First-principles data

r2SCAN predicts that MnPt6Ni5 (space group Immm) has a theoretical density of 15.67 g/cm³, an average nearest-neighbour interatomic distance of 2.622 angstrom, a lattice parameter a of 3.854 angstrom, a b-axis length of 7.240 angstrom, a c lattice constant of 11.53 angstrom and an average nearest-neighbor distance at the 12-coordinate Mn site of 2.686 angstrom.
evGW@r2SCAN predicts that Ge2Sn3ZnO6 (space group P4mm) (at a pressure of 0.5 GPa) has a theoretical lowest direct bandgap of 1.895 eV.
BLYP gives Cs3RhF6 (space group Fm-3m) (remark: doubtful: it includes the strain energy of another functional's geometry) a total-energy difference E − E_C2/m of 7.75 meV atom⁻¹.
r2SCAN gives In2Al3P4Sb (space group Imm2) a B_0 of 73 GPa.
LDA gives CaYZn2Ga2 (space group P-3m1) (+2% biaxial strain in the (0001) plane) an electronic density of states near the Fermi level (within about 0.2 eV) of 0.414 states/eV per atom.
HSE06 gives BaCa3Ni6Cu2 (space group R3m) an electronic density of states near the Fermi level (within about 0.4 eV) of 0.402 states/eV per atom.
RPA@r2SCAN gives CaNiO2 (space group P4/mmm) an E_f of -2.03 eV atom⁻¹.
HSE06 gives Pu2Rh2In (space group P4/mbm) an electronic density of states near the Fermi level (within about 0.2 eV) of 0.362 states/eV per atom, a spin polarisation near the Fermi level of -2.56 % and a max. atomic spin moment m_s of 4.679 μ_B.
LDA predicts that Sn3GeO8 (space group Pmmm) ((010)-plane biaxial strain: -1%) has a theoretical VBM–CBM gap of 0.74 eV.
SCAN gives GaAl3N3Sb (space group P3m1) an electronic density of states near the Fermi level (within about 0.2 eV) of 0.135 states/eV per atom.
PBEsol gives Sc2MnIr2NiAl2 (space group P-4m2) a theoretical density of 9.331 g/cm³, an average nearest-neighbour interatomic distance of 2.641 angstrom, a lattice parameter a of 4.306 angstrom, a c lattice constant of 6.161 angstrom and an average nearest-neighbor distance at the 8-coordinate Sc site of 2.647 angstrom.
PBEsol predicts that cubic perovskite BaMoO3 has a Poisson's ratio ν_H in the Hill approximation of 0.277, a polycrystalline longitudinal elastic wave velocity v_l of 6.781 km s⁻¹, a v_t (polycrystal) of 3.767 km s⁻¹ and a Debye temperature derived from elastic moduli of 531.8 K.
PET-OMat-S (machine-learned potential) gives hexagonal La2O3 (space group P-3m1) (+2% biaxial strain in the (11-20) plane, other dimensions held) a strain energy E_s of 9.579 meV atom⁻¹ and an average in-plane normal stress (+ tensile, − compressive) of 4.392 GPa.
PBEsol gives Cu2ZnGeS4 (space group Aem2) an atomic volume of 18.2 Å³/atom.
OFR2 gives FeCl2F6 (space group R-3) a net spin moment of 0.22 μ_B/atom.
r2SCAN+D3(BJ)-ATM predicts that C10H8N2S2 (space group P21/c) has a CBM effective mass of 1.75 m_0.